Simulation summary

The reaction Ru(EtCp)* + H2 → RuH(EtCp)* + H* (with that H on an atom that held the fragment) on surface product of Ru(CpEt)2 + O-H* → O-Ru(CpEt)* + HCpEt on a-Al<sub>2</sub>O<sub>3</sub> with 7.2 OH sites per square nanometer (1.11 nm² cell, gas at 10 Pa) was studied in transition-state theory on optB88-vdW//r²SCAN+rVV10 (remark: not checked against measurements; one patch of a glass that a learned potential made; the slab has a lower form), where its lg(k<sub>rev</sub>/s⁻¹), T = 250 °C equals 10.0.
The reaction N-H* + MoF6 → N-MoF5* + HF at a full inhibitor layer of acetic acid (bound by AcOH + NH2* → C2H3O2* + NH3; 4.3 per nm²) on amorphous Si<sub>3</sub>N<sub>4</sub> with surface densities of 4.3 NH<sub>2</sub> and 4.3 NH per nm² (1.16 nm² cell, gas at 10 Pa) was studied in transition-state theory on HSE06-D3(BJ)//r²SCAN+rVV10 (remark: not checked against measurements; its edge-sharing tetrahedra may be unusually reactive; one patch of a glass that a learned potential made; the slab has a lower form; with estimated vibrations), where its lg(k<sub>rev</sub>/s⁻¹), T = 400 °C equals 1.5 and its base-10 logarithm of the reactive sticking coefficient, 400 °C equals -9.4.
The reaction [C2H5S]* + HfCl4 → Cl* + [C2H5S]HfCl3 at a full inhibitor layer of ethanethiol (bound by EtSH + OH* → C2H5S* + H2O; 3.3 per nm²), less one molecule per cell, on amorphous HfO2 with 6.7 OH per nm² (1.19 nm² cell, gas at 10 Pa) was studied in transition-state theory on HSE06-D3(BJ)//r²SCAN+rVV10 (remark: not checked against measurements; from a constrained structure, not a true saddle; in the adsorbed product the ligand only bridges to the surface; one patch of a glass that a learned potential made; the true top may be higher; with estimated vibrations), where its lg(k<sub>rev</sub>/s⁻¹), T = 250 °C equals 7.9.
Within transition-state theory on optB88-vdW//r²SCAN+rVV10, the reaction PhPO3H2 → C6H6O3P* + H* (by O-H scission; PhPO3H2 = phenylphosphonic acid) on bare Mo(110) (1.12 nm² cell, gas at 10 Pa) (remark: r2SCAN+rVV10 missed its lab check on sticking probabilities) is found to have a lg(k<sub>rev</sub>/s⁻¹), T = 250 °C of -4.8 and a base-10 logarithm of the reactive sticking coefficient, 250 °C of 0.0.
The reaction [C5H7O2]* + HfCl4 → Cl* + [C5H7O2]HfCl3* at a full inhibitor layer of acetylacetone (enol) (bound by Hacac → C5H7O2* + ½ H2; 2.7 per nm²) on bare Co(0001) (1.47 nm² cell, gas at 10 Pa) was studied in transition-state theory on optB88-vdW//r²SCAN+rVV10 (remark: not checked against measurements; from a constrained structure, not a true saddle; with estimated vibrations), where its lg(k<sub>rev</sub>/s⁻¹), T = 250 °C equals 10.3 and its log10 of the one-way (forward) rate per site in s⁻¹ at 250 °C, with no reverse reaction equals 4.1.
The reaction HfCp(NMe2)3 → C11H22HfN3* + H* (by C-H scission; HfCp(NMe2)3 = (cyclopentadienyl)tris(dimethylamido)hafnium) at a full inhibitor layer of pyridine (bound by pyridine → C5H4N* + ½ H2; 4.7 per nm²), less one molecule per cell, on clean W(110) (1.48 nm² cell, gas at 10 Pa) was studied in transition-state theory on optB88-vdW//r²SCAN+rVV10 (remark: not checked against measurements; a product has no bond to the surface, and might desorb; the inhibitors move aside, over an unknown barrier; with estimated vibrations), where its lg(k<sub>rev</sub>/s⁻¹), T = 250 °C equals 6.0.
Within transition-state theory on rev-vdW-DF2//r²SCAN+rVV10, the reaction [C4H10N]* + Ru(tmm)(CO)3 → [C4H10N]Ru(tmm)(CO)2* + CO (Ru(tmm)(CO)3 = tricarbonyl(trimethylenemethane)ruthenium) at a full inhibitor layer of butylamine (bound by BuNH2 → C4H10N* + ½ H2; 5.6 per nm²), less one molecule per cell, on pristine (100) surface of TiN (1.78 nm² cell, gas at 10 Pa) (remark: not checked against measurements; a higher saddle may lie on the way; a spectator ligand has slipped on or left its metal; an unconfirmed saddle; with estimated vibrations) is found to have a lg(k<sub>rev</sub>/s⁻¹), T = 250 °C of 9.2 and a base-10 logarithm of the reactive sticking coefficient, 250 °C of -25.8.
The reaction C4H9S* + H2 → BuSH + H* at a full inhibitor layer of butanethiol (bound by BuSH → C4H9S* + ½ H2; 5.7 per nm²) on bare Ru(0001) (1.57 nm² cell, gas at 10 Pa) was studied in transition-state theory on rev-vdW-DF2//r²SCAN+rVV10 (remark: r2SCAN+rVV10 missed its lab check on layers' densities and losses; a higher saddle may lie on the way; a lower path may exist; the saddle may be that of another motion), where its lg(k<sub>rev</sub>/s⁻¹), T = 250 °C equals 12.3 and its base-10 logarithm of the reactive sticking coefficient, 250 °C equals -10.7.
The reaction [C6H12S]H* + RuO4 → [C6H12S]ORuO2(OH)* at a full inhibitor layer of hexanethiol (bound by HexSH → C6H13S* + ½ H2; 6.1 per nm²) on bare Cu(111) (1.48 nm² cell, gas at 10 Pa) was studied in transition-state theory on r²SCAN+rVV10 (remark: not checked against measurements; from a constrained structure, not a true saddle; other bonds change too; the top may be a constrained point on the way into the layer; with estimated vibrations), where its lg(k<sub>rev</sub>/s⁻¹), T = 250 °C equals -11.7.
Within transition-state theory on rev-vdW-DF2//r²SCAN+rVV10, the reaction HfCp2Cl2 → Hf(C5H5)2Cl* + Cl* (HfCp2Cl2 = dichlorobis(cyclopentadienyl)hafnium) on hydroxylated (-111) surface of monoclinic ZrO<sub>2</sub>, with 4.5 bridging OH groups per nm² (1.33 nm² cell, gas at 10 Pa) (remark: this method missed its lab check on sticking probabilities) is found to have a lg(k<sub>rev</sub>/s⁻¹), T = 250 °C of 8.2.
The reaction C4H10O3P* → C4H10O2P* + O* at a full inhibitor layer of butylphosphonic acid (bound by BuPO3H2 → PC4H10O3* + H*; 3.8 per nm²) on bare C54-phase TiSi<sub>2</sub>(001) (1.57 nm² cell) was studied in transition-state theory on optB88-vdW//r²SCAN+rVV10 (remark: r2SCAN+rVV10 missed its lab check on layers' densities and losses; a higher saddle may lie on the way; the products may lie far above their lowest places; the slab has a lower form), where its lg(k<sub>rev</sub>/s⁻¹), T = 250 °C equals 0.9.
The reaction Si-H* + HfCl4 → Si-Cl* + HfHCl3 on 4H-SiC(0001):H (one Si–H bond per topmost Si) (0.98 nm² cell, gas at 10 Pa) was studied in transition-state theory on rev-vdW-DF2//r²SCAN+rVV10 (remark: this method missed its lab check on sticking probabilities; on the hexagonally stacked one of this polytype's two terraces; other bonds change too), where its lg(k<sub>rev</sub>/s⁻¹), T = 250 °C equals 8.9.
Within transition-state theory on optB88-vdW//r²SCAN+rVV10, the reaction O-H* + Hf(OtBu)4 → O-Hf(OtBu)3* + tBuOH (Hf(OtBu)4 = tetrakis(tert-butoxo)hafnium) on Cu<sub>2</sub>O(100) surface bearing 5.6 bridging OH groups per nm², representing the native oxide of copper (1.43 nm² cell, gas at 10 Pa) (remark: r2SCAN+rVV10 missed its lab check on sticking probabilities; crowded by its periodic images) is found to have a lg(k<sub>rev</sub>/s⁻¹), T = 250 °C of 5.8 and a base-10 logarithm of the reactive sticking coefficient, 250 °C of -0.1.
Within transition-state theory on r²SCAN+rVV10, the reaction [C2H3O2]* + HfCl4 → Cl* + [C2H3O2]HfCl3* at a full inhibitor layer of acetic acid (bound by AcOH + OH* → C2H3O2* + H2O; 4.1 per nm²) on amorphous MoO<sub>3</sub> with 4.1 OH/nm² (model of the native oxide on Mo) (1.46 nm² cell, gas at 10 Pa) (remark: not checked against measurements; a lower path may exist; a structure isn't fully relaxed; a surface atom is drawn up, over an unknown barrier; from a constrained structure, not a true saddle; in the adsorbed product the ligand only bridges to the surface; one patch of a glass that a learned potential made; other bonds change too; the reference layer relaxed to a lower form; with estimated vibrations) is found to have a lg(k<sub>rev</sub>/s⁻¹), T = 250 °C of 6.0.
Within transition-state theory on HSE06-D3(BJ)//r²SCAN+rVV10, the reaction O-H* + Ru(tmm)(CO)3 → O-Ru(CO)3(tmm·H)* (Ru(tmm)(CO)3 = tricarbonyl(trimethylenemethane)ruthenium) at a full inhibitor layer of aniline (bound by aniline + OH* → C6H6N* + H2O; 2.7 per nm²) on a-TiO<sub>2</sub> slab with 4.1 surface OH per nm² (1.46 nm² cell, gas at 10 Pa) (remark: not checked against measurements; an unconfirmed saddle; one patch of a glass that a learned potential made; other bonds change too; with estimated vibrations) is found to have a lg(k<sub>rev</sub>/s⁻¹), T = 250 °C of -5.6.
Within transition-state theory on ωB97M-V//r²SCAN+rVV10, the reaction O-H* + Hf(NMe2)4 → O-Hf(NMe2)3* + HNMe2 (Hf(NMe2)4 = tetrakis(dimethylamido)hafnium) at a full inhibitor layer of 1,2,4-triazole (bound by triazole + OH* → C2H2N3* + H2O; 3.4 per nm²), less one molecule per cell, on a-SiO<sub>2</sub> slab with 4.1 surface OH per nm² (1.45 nm² cell, gas at 10 Pa) (remark: not checked against measurements; from a constrained structure, not a true saddle; one patch of a glass that a learned potential made; the slab has a lower form; with estimated vibrations) is found to have a lg(k<sub>rev</sub>/s⁻¹), T = 250 °C of 9.4 and a base-10 logarithm of the reactive sticking coefficient, 250 °C of 0.0.
Within transition-state theory on optB88-vdW//r²SCAN+rVV10, the reaction O-H* + MoF6 → O-MoF5* + HF on a-Si<sub>2</sub>N<sub>2</sub>O (NH<sub>2</sub>: 1.7 nm⁻², OH: 3.4 nm⁻², NH: 3.4 nm⁻²) (1.18 nm² cell, gas at 10 Pa) (remark: r2SCAN+rVV10 missed its lab check on sticking probabilities; its edge-sharing tetrahedra may be unusually reactive; one patch of a glass that a learned potential made; the slab has a lower form) is found to have a lg(k<sub>rev</sub>/s⁻¹), T = 250 °C of 3.6 and a base-10 logarithm of the reactive sticking coefficient, 250 °C of -1.7.
The reaction MoCl5 → MoCl4* + Cl* at a full inhibitor layer of (dimethylamino)trimethylsilane (bound by SiMe3(NMe2) + H* → SiC3H9* + C2H7N; 2.7 per nm²) on amorphous WO<sub>3</sub> with an OH density of 4.1 nm⁻², as a model of native W oxide (1.46 nm² cell, gas at 10 Pa) was studied in transition-state theory on rev-vdW-DF2//r²SCAN+rVV10 (remark: not checked against measurements; a higher saddle may lie on the way; a surface atom is drawn up, over an unknown barrier; an unconfirmed saddle; one patch of a glass that a learned potential made; with estimated vibrations), where its lg(k<sub>rev</sub>/s⁻¹), T = 400 °C equals 4.9.
The reaction Ru(dmbd)(CO)3 → Ru(dmbd)(CO)2* + CO* (Ru(dmbd)(CO)3 = tricarbonyl(2,3-dimethylbutadiene)ruthenium) on clean Pt(111) (1.07 nm² cell, gas at 10 Pa) was studied in transition-state theory on rev-vdW-DF2//r²SCAN+rVV10 (remark: this method missed its lab check on sticking probabilities; its electronic state is in doubt), where its lg(k<sub>rev</sub>/s⁻¹), T = 250 °C equals 0.6 and its base-10 logarithm of the reactive sticking coefficient, 250 °C equals 0.0.